DFT results

crystal; theory; remark; d(Cu)_min at the bottom of the step [angstrom]; AIM atomic charge at the step's foot [e]; magnitude of the Hirshfeld spin moment at the step's foot [Bohr magnetons]
isolated Cu adatom at an Ag-alloyed close-packed step edge on Cu(100) (Ag in alternate edge sites); r2SCAN+rVV10; "the adatom is metastable, as it's lower once it enters or rearranges the surface; the added element's arrangement is assumed"; 2.38; -0.01; 0.00